Calculated properties

Within r2SCAN meta-GGA, HfIr2Zn [Fm-3m] is found to have a formation enthalpy of -0.80 eV per atom.
NaInF4 [Cmmm] was studied in HSE06 hybrid DFT, where its calculated energy band gap equals 6.77 eV.